Computed values

Crystal & Space group & Method & Theoretical direct band gap [eV] \\
\hline
rhombohedral SrGeF & R-3m, No. 166 & HISS & 1.408 \\